Computed values

Crystal, Symmetry, Case, Functional, Remark, Result
AlN(101̄0) surface with each top-layer Al capped by one OH and each top-layer N by one H, -, "band of the Al-O stretch of OH bonded to Al (mixed with the bend of OH bonded to Al; 3 modes per cell) at the reacting site before the step O-H* + SiMe3(NMe2) → O-SiMe3* + HNMe2, 0.9 nm² surface cell", rev-vdW-DF2, -, average bond length for the stretching mode 1.752 Å
TaB2, P6/mmm, Cr on Ta's site, PBEsol on r²SCAN geometries, not checked against measurements, dissolution energy of Cr with elemental bulk Cr and Ta as reference states 1.10 eV
H-passivated Ge(100)-2×1 surface made up of H–Ge–Ge–H dimers, -, "band of the rock of CH3 bonded to Si (the 3rd highest in wavenumber of 3 such; one mode per cell) at the reacting site after the step Ge-H* + SiMe3(NMe2) → Ge-SiMe3* + HNMe2, 1.3 nm² surface cell", rev-vdW-DF2, the product may have lower forms, ω_harm 663 cm-1
an adlayer of NH2 on Al-terminated NiAl(100), -, 1.0 nm² cell, r²SCAN+rVV10//rev-vdW-DF2, "not checked against measurements; a forced packing, past saturation", "integral formation energy per adsorbate at 16.1 nm⁻², NH₃(g)/H₂(g) references -0.28 eV"
clean hexagonal La₂O₃(0001), -, "surface O atom (bonded to 4 La; 0.7 Å below the adsorbate-free surface's top heavy atom) beside reacted SiHMe3 (split into C3H9Si (on O) and H (on La)), θ = 0.83 nm⁻²", HSE06 ΔSCF on r²SCAN+rVV10 geometries, "its lab check passed, but had no case like this; other products may be lower; a little less sure, as it converged slowly", "O 1s binding energy (referenced to the vacuum level of the adsorbate-free surface, calibrated to one measured line) 533.08 eV"
elementary step SiH₃N(CH₃)₂* → SiH₂N(CH₃)₂* + H* on the Si termination of Mo₃Si(110) at 7.4 nm⁻² Br precoverage, -, supercell area of 1.35 nm², optB88-vdW//rev-vdW-DF2, the same calculation in rev-vdW-DF2 missed its lab check on clean surfaces' barriers; getting through the layer probably has a higher barrier, energy barrier for the surface reaction from the adsorbed initial state 1.20 eV; apparent activation energy relative to the gas-phase reactant 0.64 eV
"(101̄0) surface of GaN, capped with one NH₂ per top-layer Ga and one H per top-layer N, in which 4.1 NH₂ per nm² have been replaced by Cl", -, "removal of one surface atom as GaCl3(g), 0.99 nm² supercell", rev-vdW-DF2//r²SCAN+rVV10, not checked against measurements; an upper bound, "removal energy of the most easily removed site found, with surface species providing any ligands 8.90 eV"
amorphous InZnO_x (In/Zn = 1/2), -, "O atom (bonded to 2 In and 2 Zn; 3.42 Å from the defect) at an O vacancy holding two H (charge 0; as two H on metals; the missing O was bonded to 2 In and 1 Zn; nearest metals Zn at 1.8 Å, In at 1.9 Å, In at 2.4 Å, In at 3.1 Å and Zn at 3.6 Å)", r²SCAN, such values missed their lab check; a learned potential made the glass, ¹⁷O QCC (C_Q) 1.45 MHz; electric field gradient asymmetry parameter 0.58
"hydroxylated monoclinic HfO2(-111), with 2.3 terminal OH and 2.3 bridging OH per nm²", -, "band of the antisymmetric Si-Cl stretch of Cl bonded to Si (2 modes per cell) at the reacting site after the step O-H* + Si2Cl6 → O-Si(SiCl3)Cl2* + HCl (SiCl3 = trichlorosilyl), 1.3 nm² cell", r²SCAN+rVV10, not checked against measurements; the product may have lower forms, IIR per cell (E ⊥ surface) 52 km/mol
platinum dialuminide, Fm3̄m, "interstitial sulfur diffusion, host Pt pushed off its site and replaced by S in the relaxed initial state", r²SCAN, "not checked against measurements; the lowest interstitial has a host atom off its site, which may take a high barrier to reach; in the undisturbed crystal it would dissolve less, bind to vacancies much more strongly and perhaps move faster", migration barrier for 3D diffusion without ZPE correction 2.29 eV; 3D migration energy barrier Em with zero-point correction 2.30 eV
vanadium aluminum carbide, P6₃/mmc, "molybdenum diffusion via vacancies, substitutional on the Al site, paired with V_Al", RPBE on r²SCAN geometries, the same calculation in r2SCAN missed its lab check; diffusion in real samples may be far faster, Q with thermal equilibrium vacancies (relative to bulk Al) 3.87 eV
bare TiN(100), -, "Si atom (in SiH2; bonded to 2 H, and to N of the surface) of the adsorbed product of the step SiH3* → SiH2* + H* (earlier: SiH3(NiPr2) dissociates at its bond to NiPr2), coverage 0.86 per nm²", PBEsol ΔSCF on r²SCAN+rVV10 geometries, "its lab check passed, but had no case like this; the product may have lower forms", BE(Si 2p3/2) relative to the Fermi edge with single-line experimental calibration 100.53 eV
"GaAs(110), with one OH on each top Ga and one H on each top As", -, "reaction O-H* + Si2Cl6 → O-Si(SiCl3)Cl2* + HCl (first ligand exchange; SiCl3 = trichlorosilyl), 1.35 nm² cell", transition-state theory on ωB97M-V//r²SCAN+rVV10, r2SCAN+rVV10 missed its lab check on barriers; a lower path may exist, "lg(r/s⁻¹) per free surface site, gas → TS, 1 Torr, 200 °C 3.9; lg(r/s⁻¹) per free surface site, gas → TS, 1 Torr, 300 °C 3.0; lg(r/s⁻¹) per free surface site, gas → TS, 1 Torr, 400 °C 2.5; log10 k_ads→TS (k in s⁻¹) at 100 °C 11.5; log10 k_ads→TS (k in s⁻¹) at 200 °C 11.8; log10 k_ads→TS (k in s⁻¹) at 300 °C 12.0"
Ga-site vacancy close to the Al₂O₃/In₀.₅Ga₀.₅As(110) interface, -, "interface 1 (Al₂O₃ on the upper (110) face of In₀.₅Ga₀.₅As), 5.0 Å into In₀.₅Ga₀.₅As, bonded to 4 As", HSE, one site in one model, total spin magnetic moment (q = -3) 0.00 μB; shortest As-As distance across the vacancy in charge state -3 3.56 Å
CHCHCCHCHCHCCO* → CHCHCCHCHCHC* + CO* on Rh(100), -, -, rev-vdW-DF2, not checked against measurements, reaction energy at infinite separation of the adsorbed species -0.64 eV
transition state of the gas-phase silylation Rh(MeCp)(chd) + SiH4 → Rh(SiH3)(chd) + MeCpH, -, "singlet path; MeCpH: 1-methylcyclopentadiene, chd: 1,3-cyclohexadiene", ωB97X-D3(BJ), -, distance between the H and C atoms of the bond being made 1.61 Å; MBO(H···C) for the bond being formed 0.34